First-principles data

CoNi2Si4V2 in I4mm, no. 107, (100) slab, 5.7 Å thick film / PBEsol / ⟨dNN⟩ 2.285 angstrom / separation of the film's two opposite outermost atomic planes 4.299 angstrom / shortest nearest-neighbor distance 2.151 angstrom
BrCl2Lu in C2/m, no. 12 / TASK / average electron effective mass 1.06 m₀
Bi2PdSn3Sr3 in P-62m, no. 189 / HSE06 (remark: doubtful: it includes the strain energy of another functional's geometry) / ΔHf -0.71 eV per atom
In5MgNi in P4/mmm, no. 123, neutral vacancy on the magnesium sublattice, vs. pure elements, 28 atoms/cell / LDA (remark: doubtful: it includes the strain energy of another functional's geometry) / defect formation enthalpy ΔHf 0.32 eV
AgK2Sb in Cmcm, no. 63, substitutional selenium on the antimony site, dopant: Se, 12.5% / r2SCAN50 / computed largest gap near EF 1.634 eV / largest local spin magnetic moment μ_spin 0.060 Bohr magnetons
Bi2Rh2Y in Pmmn, no. 59, (010) slab, 7.1 Å thick film / PBEsol / N(E) within ~0.2 eV of EF 0.743 states/eV per atom
AlGeLa in P63/mmc, no. 194, substitutional strontium on the lanthanum site (site 1 of 2), 1-in-12 replacement / HSE06 / N(E) within ~0.4 eV of EF 0.246 states/eV per atom
AlMgNi2 in Fm-3m, no. 225, neutral nickel on the aluminum site, 32-atom supercell / HISS / N(E) within ~0.4 eV of EF 0.398 states/eV per atom
S4SnTe, neutral vacancy on the tin sublattice in a sheet, vs. pure elements, 36 atoms/cell / PBEsol / defect formation enthalpy ΔHf 4.85 eV
Hf5InRu4 in P4/mmm, no. 123, (110) slab, 9.0 Å thick film / r2SCAN+SOC / N(E) within ~0.2 eV of EF 0.616 states/eV per atom
AgGaSr2 in Amm2, no. 38 / HISS / computed bandgap 0.00 eV
BrClCs2I2Sn in C2/m, no. 12 / RPA@r2SCAN / Cs2SnCl2I2–Cs2SnBr2I2 mixing energy (I4/mmm endmembers as reference) 3.424 meV per atom